Compound, Symmetry, Method, Hole effective mass mh* harmonically averaged over directions [m_0]
Sr2Sc2O5, C2/m, mTASK, 1.461